DFT results

At the r²SCAN+rVV10 level, the reaction O-Al(iBu)2* → O-AlH(iBu)* + Me2C=CH2 (β-hydride elimination; following O-H* + Al(iBu)3 → O-Al(iBu)2* + isobutane; the grafted Al is bonded to one O and one OH of the surface) on (101) surface of α-cristobalite SiO2 with 4.9 Q³ silanols per nm² (1.63 nm² supercell) shows a TS bond length of the new Al-H bond of 1.69 Å, a saddle-point distance R(C···H) of the bond broken in the reaction of 1.71 Å, a saddle-point distance R(Al···C) of the bond broken in the reaction of 2.05 Å and an imaginary wavenumber of the transition state (lower limit) of 606 cm-1.
According to PBEsol on r²SCAN+rVV10 geometries, 16-formula-unit rock-salt MgO supercell with 2 Ti_Mg and 4 Li_Mg (zero-stress geometry in C2/m, lowest-energy atomic arrangement found, axes chosen so that a_pc ≤ b_pc ≤ c_pc) (remark: not checked against measurements) has an average BEC of Li along a of 1.06 e, an average Born dynamical charge of Li along b of 1.06 e, a Born effective charge along c averaged over all Li ions of 1.21 e, an average BEC of O along a of -2.09 e, an average Born dynamical charge of O along b of -2.09 e and a Born effective charge along c averaged over all O ions of -2.10 e.
At the collision theory for hard spheres 5 Å across level, the gas-phase ligand exchange Ni(dmap)2 + AlH3 → NiH(dmap) + AlH2(dmap) (dmap: 1-dimethylamino-2-propoxide) (remark: not checked against measurements; no saddle was found, and the real rate may be far lower; needs a change of spin, so may be far slower; the pair may be trapped as a complex) shows an upper limit of log10 of the reaction rate constant in cm³ per molecule per second (S = 1 pathway, 100 °C, P → ∞) of -9.4, an upper limit of log10 of the reaction rate constant in cm³ per molecule per second (S = 1 pathway, 200 °C, P → ∞) of -9.3, an upper limit of log10 of the reaction rate constant in cm³ per molecule per second (S = 1 pathway, 300 °C, P → ∞) of -9.3 and an upper limit of log10 of the reaction rate constant in cm³ per molecule per second (S = 1 pathway, 400 °C, P → ∞) of -9.2.
According to LAK ΔSCF on r²SCAN geometries, the O atom (of those within 4 Å) whose 1s level changes most at an O vacancy holding one H (charge -1; with two electrons trapped on metals) in InGaZnO4 in a low-density amorphous state at 5.24 g/cm³ (remark: not checked against measurements; a learned potential made the glass; some sites may ionize in a larger cell; some sites include a lasting rearrangement of the glass; most sites are probably less stable than at charge +1) has an O 1s XPS BE shift variability between sites (1 SD, n = 30) of 0.43 eV.
According to r²SCAN+rVV10, a freestanding (011)-oriented HfO2 thin film 8 cation layers thick, cut from the ferroelectric orthorhombic Pca2_1 phase (polar axis along c, clean surfaces) (remark: not checked against measurements; it may have no barrier to the lower form; only metastable) has an average bond length d_avg of O coordinated to 2 metal atoms at the surface with positive polarization charge of 2.00 Å, a mean Bader charge q_B of μ_2-O at the surface on the positive side of the polarization of -1.28 e, an average bond length d_avg of O coordinated to 3 metal atoms at the surface with positive polarization charge of 2.13 Å and a mean Bader charge q_B of μ_3-O at the surface on the positive side of the polarization of -1.32 e.
According to r2SCAN meta-GGA, I trapped at a vacancy of N in TiAlN2 (I41/amd) (I next to 3 Al and 3 Ti and 10 N) has a net Bader charge of iodine of -0.85 e and an I Bader volume of 20.2 Å³.
According to HSE06 on r²SCAN+rVV10 geometries, antipolar orthorhombic (Pbca) ZrO2 with uncompensated vacancies on 1.56% of the O sites (clamped to the polar phase's (001) plane at 0% biaxial strain, in its own lowest orientation, Zr32O63 cell) (remark: not checked against measurements) has an energy difference from the polar Pca2_1 film, E − E_film(Pca2_1) of -8.3 meV per formula unit.
According to r2SCAN meta-GGA, the complex formed by Li at the Mg position and Ga at the Mg position in magnesium monoxide (minimum-energy configuration at every charge state) (remark: the pair may not be bound; not checked against measurements) has a minimum principal component of the elastic dipole tensor, charge state -2, Fermi level at the valence band maximum (positive for expansion) of 15.7 eV, a middle principal elastic dipole moment at charge -2, Fermi level at VBM (sign convention: positive expands the crystal) of 16.6 eV and a maximum principal elastic dipole, charge -2, E_F − E_VBM = 0 (positive for expansion) of 17.3 eV.